chalcopyrite ZnSiAs2 [I-42d] by r2SCANh -> atomic volume 21.4 Å³ per atom
cesium vanadium fluoride Cs3VF8 [P6_3mc, #186] by r2SCAN+U -> atomic volume 19.2 Å³ per atom
TiTe5 [Cmcm], (010) surface by r2SCAN+rVV10 -> E_surf 0.15 J/m2
gallium niobium oxide GaNb3O9 [Pc, #7], spin-unpolarized by DFT-r2SCAN -> ΔEf -2.66 eV/atom
CdBeGe2As4(102) surface [I-42m, #121] by r2SCAN+rVV10 -> VBM depth below vacuum 5.17 eV
AlCdSbTe [R3m, #160], temperature: 900, bands: hse06, doping: 20 by Boltzmann transport at a constant relaxation time (r2SCAN's bands fitted to HSE06's, with spin-orbit coupling) -> n-type Seebeck coefficient S (CRTA, n = 10²⁰ cm⁻³, T = 900 K) -186 μV/K, transport effective mass of electrons for n = 10²⁰ cm⁻³ at 900 K 0.23 m_0, n-type Fermi surface complexity factor Nv*K* at 10²⁰ cm⁻³ and 900 K 4.2, doping-optimized n-type power factor at 900 K for a 10 fs scattering time 73.8 μW/(cm K²), maximum n-type power factor along the best axis at 900 K (τ = 10 fs) 93.0 μW/(cm K²), thermoelectric power factor (PF) anisotropy ratio, best/worst axis, with electron doping optimized for the best axis (T = 900 K) 2.6
CaCuO2 [P4/mmm], gap: HSE06, wavelength: 223, period: 100, width: 30, height: 150 by Meep, on r2SCAN with the gap of HSE06 -> wire-grid polarizer extinction ratio at 223 nm 11.3 dB, WGP transmission T (λ = 223 nm) 51 %
α-PbO2-type ZnF2(010) surface by DFT-r2SCAN -> E_surf 0.64 J/m2
Zr6CN2 [P4_2/mnm, #136] by DFT-r2SCAN -> imaginary part of the interband dielectric function averaged over 800–2500 nm 22.6, ⟨σ_abs⟩/V over the 700–1350 nm band for a small sphere in H₂O 7.6 μm² per μm³, ⟨σ_abs⟩/V over the 400–700 nm band for a small sphere in H₂O 16.5 μm² per μm³
tungsten silicide WSi [P2_13, #198] by DFT-r2SCAN -> current spin polarization P (majority minus minority) 0.00 %, lowest Drude plasma frequency in any crystal direction 4.12 eV, largest principal plasma frequency 4.12 eV, ρλ figure of merit 12.5 10⁻¹⁶ Ω m², ρλ along the best axis 12.5 10⁻¹⁶ Ω m², highest ρλ among the transport axes 12.5 10⁻¹⁶ Ω m²
SrCu3Sn4O12 [Im-3] by r2SCAN+U -> r2SCAN+U BTE 4ph share of heat-carrying phonon scattering at T = 300 K 6.1 %
YTeBr [Pmmn] by r2SCAN+rVV10 -> shear modulus G 11 GPa, Young's modulus E 29 GPa
spinel Mn2CoO4 by HSE06, on the structure from r2SCAN+U -> electronic contribution to the dielectric constant 5.01
scandium nickel phosphide ScNi4P2 [P4_2/mnm, #136] by DFT-r2SCAN -> ΔEf -0.86 eV/atom
chalcopyrite GaAgTe2 by evGW0 from r2SCAN -> minimum direct band gap (evGW0) 1.35 eV; vs lab value: band gap 1.32 eV (chalcopyrite, 300 K)
titanium niobium germanide Ti4NbGe3 [P-31m, #162] by DFT-r2SCAN -> shear modulus G 80 GPa, Young's modulus E 203 GPa